Computed values

Calculations on the gas-phase ion-pair formation e⁻ + Zr(OEt)2 → Zr(OEt)⁺ + OEt⁻ + e⁻ with CCSD(T)//ωB97X-D3(BJ) (remark: not checked against measurements; a ground state's spin is unsure) yield a thermochemical onset at 0 K of 9.34 eV.
Calculations on a Ga atom (bonded to 5 O; 3.75 Å from the defect) at interstitial H (charge -1; as a hydroxyl; nearest metals Ga at 2.4 Å, Ga at 2.6 Å, Ga at 2.8 Å, Ga at 2.8 Å and Ga at 2.9 Å) in amorphous Ga2O3 with r2SCAN (remark: such values missed their lab check; a learned potential made the glass; metals trap two of the electrons) yield a nuclear quadrupole coupling constant C_Q of ⁷¹Ga of 17.1 MHz and an EFG asymmetry parameter η of 0.26.
Calculations on interstitial Na at the coherent twin boundary on (111) in BP (F-43m) (a rotation twin, charge +1) with PBEsol on rescaled r²SCAN geometries (VASP) (remark: not checked against measurements; uncertain by about 0.005 eV from the potential step across the fault) yield a minimum segregation energy over sites in the planar fault, for the side of the polar fault on which the defect has the lower energy, negative if bound to the fault of -0.969 eV.
With r²SCAN+rVV10, we obtain for (001)-oriented polar orthorhombic Hf0.5Zr0.5O2 (space group Pca2_1) between short-circuited nitrogen-terminated TiN(111) electrodes (8 cation monolayers, chemically ordered, rocksalt TiN epitaxially strained to the ferroelectric, atomically sharp interfaces, monodomain, P referenced to the Fm-3m fluorite phase) (remark: the same calculation in HSE06 missed its lab check; an electrode reconstructed) an n-type SBH (polarization away from the interface) of 2.75 eV, an electron Schottky barrier height with polarization pointing toward the interface of 4.26 eV, a φBp at the interface where P points from the electrode into the film of 1.91 eV and a hole Schottky barrier height with polarization pointing toward the interface of 0.39 eV.
Calculations on the intermediate in the aqueous cleavage of the Si-C bond of SiF3-CH3 (a cluster model of a low-k organosilicate) by water (1 further explicit water, in pure water, associative path; at this point: adduct) with B3LYP-D4/C-PCM yield a new-bond length d(Si–O) of 2.027 Å and an angle between the newly bound group and the leaving group at the reaction center of 87 deg.
Calculations on the Sn interstitial (Sn_i) in trigonal V2N (P-31m) with optB86b-vdW on r²SCAN geometries (remark: not checked against measurements) yield an E_sol(Sn) vs. bulk Sn of 7.12 eV.
Calculations on a Si vacancy near the interface of SiO2 on Si(001) (model 3) (3.4 Å into the Si from interface 1, at a site bonded to 4 Si, Fermi level at the VBM of Si, against Si) with r2SCAN (remark: one site in one model; includes a wider rearrangement of the stack; not checked against measurements) yield a defect formation energy in charge state -1 of 4.09 eV and a defect formation energy in charge state -2 of 5.13 eV.
Calculations on Nb on Zr's site next to interstitial O in monoclinic ZrO2 (P21/c) (charge -2, spin 1/2, about C1 symmetry, nucleus: O with 2 Zr at 2.05 to 2.08 Å and 1 Nb at 2.14 Å, 2.14 Å from the atom with the most spin) with PBEsol on HSE06 geometries yield a ¹⁷O Fermi contact term of 1.04 MHz, a ¹⁷O dipolar hyperfine coupling T (A∥ = a_iso + 2T) of -2.14 MHz, a ¹⁷O quadrupolar coupling constant CQ of 2.26 MHz and a Voronoi spin population of the atom of 0.017 electrons.